{"formula": "amorphous sp²-bonded BN", "case": "one HF molecule, at one cell's lowest site, centred 2.47 Å from the nearest atom of the undisturbed glass, closest contact H to N 1.52 Å", "xc": "PBE0-D3(BJ) on r2SCAN+rVV10 geometries", "remark": "not checked against measurements; the glass is a bond-switching model; for the intact gas, which may also react with the glass", "solution energy (from the free gas, negative if bound) [eV]": -0.45}
{"formula": "polar Pca2₁ phase of ZrO2 with 6.25 cat.% Ge", "case": "biaxially strained (-1%) (001) film, single Zr30Ge2O64 SQS, coherent polarization reversal through the tetragonal structure", "xc": "HSE06 on r2SCAN+rVV10 geometries", "remark": "not checked against measurements", "switching barrier [meV per formula unit]": 21.4}
{"formula": "InGaZnO4 with an amorphous structure", "case": "H atom (neighbours Zn at 1.71 Å (which has 3 O), In at 1.91 Å (4 O); nearest O at 2.50 and 2.57 Å) at an O vacancy holding one H (charge 0; as H on metal; the missing O was bonded to 3 In and 1 Zn; nearest metals In at 2.1 Å, Zn at 2.3 Å, In at 2.5 Å, In at 2.8 Å and Ga at 3.0 Å)", "xc": "LAK on r2SCAN geometries", "remark": "not checked against measurements; a learned potential made the glass; this form is never the stable one in HSE06", "isotropic ¹H hyperfine coupling [MHz]": 3.7, "principal ¹H hyperfine value (smallest in size) [MHz]": 3.0, "principal ¹H hyperfine value (middle in size) [MHz]": 3.1, "principal ¹H hyperfine value (largest in size) [MHz]": 5.0}
{"formula": "gas-phase reaction GaCl(NH2)2 → Ga(NH2)2 + Cl", "xc": "ωB97M-V//PBE0-D3(BJ)", "remark": "not checked against measurements", "bond dissociation enthalpy at 298 K [kJ/mol]": 444.4, "Gibbs energy of reaction at 298 K and 1 bar [kJ/mol]": 406, "Gibbs energy of reaction at 500 K and 1 bar [kJ/mol]": 380, "Gibbs energy of reaction at 700 K and 1 bar [kJ/mol]": 354}
{"formula": "surface of dried amorphous SiO2, with exposed Si atoms under strain and 1.4 free OH per square nanometre", "case": "O atom (in C5H7O2; bonded to C, and to Si of the surface; O-C 1.30 Å, O-surface Si 1.74 Å) of reacted acetylacetone (enol) (split into C5H7O2 (on Si) and H (on O)), 0.69 nm⁻² coverage", "xc": "r2SCAN ΔSCF on r2SCAN+rVV10 geometries", "remark": "its lab check passed, but had no case like this; one small patch, and a learned potential made the glass; the surface is metastable, as it has a lower form; other products may be lower", "core-level O 1s binding energy (from the vacuum level of the adsorbate-free surface, calibrated to one measured line) [eV]": 539.17, "core-level O 1s binding-energy shift (relative to the substrate's own line) [eV]": 1.00, "initial-state part of the O 1s shift (relative to the substrate's own line) [eV]": 1.39, "final-state (screening) part of the O 1s shift (relative to the substrate's own line) [eV]": -0.39}
{"formula": "InP", "case": "H_{i}, total spin moment of 1 μB in the 0 charge state and 0 μB in the -1 charge state, with a metastable structure in the 0 charge state", "xc": "HSE06", "remark": "one charge is never the lowest (negative U); such values missed their lab check", "relaxation energy (charge 0, from the geometry of charge -1) [eV]": 0.43, "Huang Rhys factor (charge 0, from the geometry of charge -1)": 35, "effective phonon energy (charge 0, along the 0/-1 configuration coordinate) [meV]": 12, "relaxation energy (charge -1, from the geometry of charge 0) [eV]": 0.47, "Huang Rhys factor (charge -1, from the geometry of charge 0)": 32, "effective phonon energy (charge -1, along the 0/-1 configuration coordinate) [meV]": 14}
{"formula": "Si(110) with an overlayer of SiO2", "case": "Si atom (bonded to 4 O at 1.59 to 1.63 Å; 3.4 Å from the defect's centre; 2.5 Å into the amorphous SiO2 from the interface) at interstitial H (charge -1; 0.1 Å into the Si from the interface) in a stack", "xc": "HSE06 ΔSCF", "remark": "atoms' shifts narrowly missed their lab check; one small model of the interface; the frozen core made Si's shifts 12% too large in test molecules; includes this model's interface dipole", "core-level Si 2p binding-energy shift (relative to the mean line inside the Si without the defect) [eV]": 2.67}
{"formula": "pristine Ru(0001)", "case": "reaction [C6H17N2Si]* + Hf(OtBu)4 → OtBu* + [C6H17N2Si]Hf(OtBu)3* (Hf(OtBu)4 = tetrakis(tert-butoxo)hafnium) at a full inhibitor layer of bis(dimethylamino)dimethylsilane (bound by SiMe2(NMe2)2 → SiC6H17N2* + ½ H2; 1.9 per nm²), less one molecule per cell,, in-plane cell area 1.57 nm², pressure of the gas 10 Pa", "xc": "transition-state theory on r2SCAN+rVV10", "remark": "not checked against measurements; from a constrained structure, not a true saddle; the final products' energy is unknown; with estimated vibrations", "log10 of the net rate per site in s⁻¹, ignoring competing reactions (150 °C)": -24.2, "log10 of the net rate per site in s⁻¹, ignoring competing reactions (250 °C)": -20.5, "log10 of the net rate per site in s⁻¹, ignoring competing reactions (350 °C)": -18.1}
{"formula": "beta-Si3N4", "case": "Si_{N}–V_{N} pair, 3-fold Si-coordinated N site (mean distance 1.74 Å) and 3-fold Si-coordinated N site (mean distance 1.74 Å), total magnetic moment 0 μB for q = -2 and 1 μB for q = -3", "xc": "r2SCAN", "remark": "this method missed its lab check", "transition level above valence band (-2/-3) [eV]": 4.72, "transition level below conduction band (-2/-3) [eV]": 0.27}
{"formula": "V_O with NH added, near the amorphous HfO2/amorphous In2O3 interface", "case": "at a depth of 2.4 Å in amorphous In2O3 from interface 1", "xc": "HSE06", "remark": "one site in one model; the passivant doesn't stay bonded at the defect; its depth differs with its charge", "net spin moment (charge state +2) [μB]": 0.00}
{"formula": "cubic BP", "case": "C_{B}, q = +1, defect density 1×10²⁰ cm⁻³, without phonon-carrier scattering", "xc": "HSE06 (partly with r2SCAN force constants) + T-matrix and Boltzmann transport", "remark": "the same calculation in r2SCAN missed its lab check on dopants that give free carriers", "lattice thermal conductivity at 300 K (with only the defect's mass change) [W/(m K)]": 535, "lattice thermal conductivity at 300 K (with only the defect's force-constant change) [W/(m K)]": 501}
{"formula": "LaAlO3 perovskite", "case": "coherently strained (001) film, biaxial ε_∥ = -2%, I4/mcm symmetry, referred to pseudocubic axes with b ≥ a", "xc": "PBEsol on r2SCAN+rVV10 geometries", "remark": "this method missed its lab check", "optical permittivity along a": 4.75, "optical permittivity along b": 4.75, "optical permittivity along c": 4.91}
{"formula": "beta-Ga2O3", "case": "Fe_{Ga}, 6-coordinate Ga site, mean Ga–O bond length 2.00 Å, spin-only moments 4 μB (charge +1) and 5 μB (charge 0)", "xc": "r2SCAN", "remark": "the spin is unsure; from an extrapolated curve; such barriers missed their lab check, and real ones can be far lower", "Marcus capture barrier (electron capture at charge +1) [eV]": 0.66}
{"formula": "amorphous In-Ga-Zn oxide (In:Ga:Zn = 10:1:1)", "case": "In atom (bonded to 5 O; 3.88 Å from the defect) at interstitial H (charge -1; as H on metal; nearest metals In at 1.7 Å, In at 2.2 Å, Zn at 2.3 Å, Zn at 3.4 Å and In at 3.5 Å)", "xc": "HSE06 on r2SCAN geometries", "remark": "such values missed their lab check, which had only other elements; a learned potential made the glass; usually not the lowest form at this charge; includes a lasting rearrangement of the glass; the sign means little, as η is near 1", "quadrupole coupling C_Q of ¹¹⁵In [MHz]": -84}
{"formula": "adsorbed Si atom on CoAl(110) with mixed Al–Co termination", "case": "Si at its most stable site, 1.5 atoms/nm²", "xc": "rev-vdW-DF2", "remark": "metastable, as a structure with a displaced host atom lies lower", "largest displacement of a host atom [Å]": 0.11, "strain energy of the host lattice [eV]": 0.14}
{"formula": "the gas-phase dissociative ionization e⁻ + AlH(OH2) → Al(OH2) + H⁺ + 2 e⁻", "xc": "B2GP-PLYP-D3(BJ)//ωB97X-D3(BJ)", "remark": "not checked against measurements; a structure keeps a stray imaginary mode", "thermochemical threshold energy at 0 K [eV]": 16.59}
{"formula": "[La(HO2)2(H2O)5]+ (solvent: water)", "case": "distorted tricapped trigonal prismatic, singlet, ligand bound by 2 O and 2 OH, protonated at coordinated O ×2; ligand, in any protonation state: peroxide", "xc": "B3LYP-D4/C-PCM with no outer waters", "highest harmonic wavenumber [cm-1]": 3841}
{"formula": "polar orthorhombic (Pca21) Hf0.5Zr0.5O2 with Te on 3.12% of the cation sites", "case": "stress-free, one quasi-random Zr16Hf15TeO64 cell, uniform polarization reversal through the tetragonal structure", "xc": "LDA", "remark": "not checked against measurements", "switching barrier [meV per formula unit]": 61.2, "energy of the reversed state relative to the start, with the dopants left in place [meV per formula unit]": 0.5, "spontaneous polarization (half the charge switched along c) [μC/cm²]": 54.7}
{"formula": "tetragonal In4PbBi3", "sg": "I4/mcm, #140", "case": "r2SCAN-optimized geometry", "xc": "HSE06 + Boltzmann transport with a constant mean free path", "remark": "not checked against measurements; without dispersion, so weakly bound layers or chains may lie too far apart", "transverse orbital magnetoresistance Δρ/ρ (averaged over three axes, with field times mean free path at 100 T nm) [%]": 8.7, "transverse orbital magnetoresistance Δρ/ρ (averaged over three axes, with field times mean free path at 1000 T nm) [%]": 140, "longitudinal orbital magnetoresistance Δρ/ρ (averaged over three axes, with field times mean free path at 100 T nm) [%]": 4.3, "longitudinal orbital magnetoresistance Δρ/ρ (averaged over three axes, with field times mean free path at 1000 T nm) [%]": 49}
{"formula": "wz-ZnO with a cation-site Be concentration of 25%", "case": "0 GPa, Zn36Be12O48 quasirandom supercell, single configuration", "xc": "r2SCAN+rVV10", "remark": "not checked against measurements; functionals disagree widely", "electromechanical coupling kt² [%]": 5.6}
{"formula": "the reaction ZnCl2* → ZnCl* + Cl* on Rh(111)", "xc": "optB88-vdW//rev-vdW-DF2", "remark": "the same calculation in rev-vdW-DF2 missed its lab check", "activation barrier from the adsorbed reactant [eV]": 0.14, "energy of the transition state relative to the gas-phase reactant [eV]": -1.76}
{"formula": "wurtzite GaN co-doped with Zn (4.17% of cation sites) and Ti (4.17% of cation sites)", "case": "0 GPa, Ga44Zn2Ti2N48 quasirandom supercell, single configuration", "xc": "PBEsol", "remark": "not checked against measurements", "lattice constant a [Å]": 3.190, "lattice constant c [Å]": 5.187}
{"formula": "bare TiN(100) surface", "case": "reaction [C6H6N]* + TiCl4 → Cl* + [C6H6N]TiCl3 at a full inhibitor layer of aniline (bound by aniline → C6H6N* + ½ H2; 4.5 per nm²), slab cell with a surface area of 1.78 nm²", "xc": "optB88-vdW//r2SCAN+rVV10", "remark": "not checked against measurements; from a constrained structure, not a true saddle; its electronic state is in doubt; the true top may be higher", "activation barrier (from the adsorbed state) [eV]": 2.55}
{"formula": "an adatom of F on free-standing monolayer 1T-PtS2", "xc": "r2SCAN+rVV10", "remark": "such values missed their lab check", "transition level above valence band (+1/0) [eV]": 0.88, "transition level below conduction band (+1/0) [eV]": 1.19, "transition level relative to the vacuum level (+1/0) [eV]": -5.80, "transition level above valence band (0/-1) [eV]": 1.53, "transition level below conduction band (0/-1) [eV]": 0.54, "transition level relative to the vacuum level (0/-1) [eV]": -5.15}
{"formula": "CH2NC* decomposition to CH2* + CN* on an Si-terminated IrSi(011) slab with axes labelled so that b < a < c", "xc": "harmonic transition-state theory on rev-vdW-DF2", "remark": "this method missed its lab check on barriers", "log10 of the forward rate constant in s⁻¹ (200 °C)": -1.7, "log10 of the forward rate constant in s⁻¹ (300 °C)": 1.2, "log10 of the forward rate constant in s⁻¹ (400 °C)": 3.2, "log10 of the backward rate constant in s⁻¹ (300 °C, per site at unit coverages)": 2.6}
{"formula": "dissociative electron capture by gaseous ZnFI to give ZnF⁻ and atomic iodine", "xc": "PBE0-D3(BJ)//ωB97X-D3(BJ)", "remark": "not checked against measurements", "thermochemical threshold energy at 0 K [eV]": 1.35}
{"formula": "gas-phase dissociative ionization e⁻ + ZnEt2(OH2) → ZnEt2⁺ + H2O + 2 e⁻", "xc": "PBE0-D3(BJ)//ωB97X-D3(BJ)", "remark": "not checked against measurements", "thermochemical threshold energy at 0 K [eV]": 8.10}
{"formula": "single Pd atom on freestanding monolayer h-BN with a tetravacancy (one B and its three nearest neighbours missing)", "xc": "rev-vdW-DF2 on r2SCAN+rVV10 geometries", "remark": "the same calculation in r2SCAN+rVV10 missed its lab check", "binding energy (at its deepest site, against the free atom, positive if bound) [eV]": 3.88, "energy relative to an adatom on the pristine sheet (at its deepest site) [eV]": -2.77}
{"formula": "an isolated pair of neutral Be and Mn atoms", "case": "lowest electronic state found, head-on collision, by centre-of-mass energy", "xc": "scalar-relativistic LDA", "remark": "not checked against measurements", "distance of closest approach (at 1 eV) [Å]": 1.505, "distance of closest approach (at 3 eV) [Å]": 1.337, "distance of closest approach (at 10 eV) [Å]": 1.086, "distance of closest approach (at 30 eV) [Å]": 0.873, "distance of closest approach (at 100 eV) [Å]": 0.657, "distance of closest approach (at 300 eV) [Å]": 0.460}
{"formula": "Si0.5Ge0.5(100)-2×1 capped with one F per dimer atom", "case": "etch step F2(g) → F (on a further Ge) + F (on a further Si), with the surface's Ge-Si parted (the first reaction of F2 near the Si-Ge back bond of (*Ge)SiF3; once the site has reacted with 2 F2), at a site where one Ge atom starts bonded to Si at 2.36, Ge at 2.43, Ge at 2.44, Ge at 2.45 Å, 1.22 nm² cell", "xc": "r2SCAN+rVV10", "remark": "one random arrangement of the alloy; the saddle may be that of another motion", "F-F distance at the transition state (a bond that the reaction breaks) [Å]": 1.40, "lower bound on the transition state's imaginary frequency [cm-1]": 48}
{"formula": "gas-phase reaction Al(CH3CH(CH2)CH3)2Br → AlH(CH3CH(CH2)CH3)Br + CH3C(CH2)CH3", "xc": "r2SCAN+rVV10//PBE0-D3(BJ)", "remark": "the same calculation in ωB97M-V missed its lab check", "reaction enthalpy at 298 K [kJ/mol]": 113.3}
{"formula": "gaseous 1,3,5-C6H3F3⁺", "case": "doublet, cation of: 1,3,5-trifluorobenzene", "xc": "ωB97X-D3(BJ)", "zero-point energy [eV]": 2.042}